Simulation summary

Compound, Symmetry, System, Theory, Result
tetragonal Ba2MgSe2F2, P-4m2, in the unit cell of Ba2CdSe2F2, LDA, calculated smallest direct gap 2.314 eV
monoclinic CBr3F3Ge, C2/m, in the unit cell of CCl3F3Ge, vdW-DF-cx, calculated smallest direct gap 3.314 eV
orthorhombic Cu2InAlSe4, Aem2, -, r2SCANh, calculated smallest direct gap 0.616 eV
CsBiSe2, R3m, -, GW (G0W0@r2SCAN), calculated smallest direct gap 2.114 eV
BeAg2SnSe4, I-42m, -, HSE06, calculated smallest direct gap 0.733 eV
tetragonal Pb2ZrO2Se2, I4/mmm, "uniaxial strain ∥ [110]: +3%, transverse dimensions constant", HSE06, "calculated smallest direct gap 2.196 eV; hole mass (harmonic mean over directions) 0.269 m_e; energy relative to the unstrained cell 12.79 meV/atom; uniaxial stress, positive in tension 6.445 GPa"
trigonal ZrSn3Se8, P-3m1, [11-20]–[0001] shear strain: +2.25%, PBEsol0, calculated smallest direct gap 1.599 eV
tetragonal Ba4BiTe2Br, I4/mmm, -, HSE06, calculated smallest direct gap 1.139 eV; shear modulus (Hill average) 15.79 GPa; Young's modulus (Hill average) 39.51 GPa; elastic constant C11 67.04 GPa; elastic constant C12 8.59 GPa; elastic constant C13 8.77 GPa